Simulation summary

We ran DFT (PBEsol) on the band of the antisymmetric N-C stretch of CH3 bonded to N (mixed with the rock of CH3 bonded to N; the higher in wavenumber of 2 such; one mode per cell) at the reacting site before the step O-Hf(C5H5)(NMe2)2* → O-HfH(C5H5)(NMe2)* + MeN=CH2 (earlier: HfCp(NMe2)3 binds at O-H and loses NMe2 as HNMe2) on α-cristobalite SiO2(101) with 4.9 single silanols per nm² (1.6 nm² cell) (remark: such values missed their lab check in r2SCAN+rVV10) and found that its harmonic frequency is 1171 cm^-1.
When Zn on Si's site next to interstitial H in diamond cubic Si (Fd-3m) (charge -1, Cs symmetry, local vibrational mode: the highest of 2, mainly a stretch of Si-H) is calculated with HSE06 at r2SCAN's lattice (remark: rough, as the stretch pulls hard on its neighbours), the ω<sub>harm</sub> (64-site cell, 1 k-point) is 2169 cm^-1.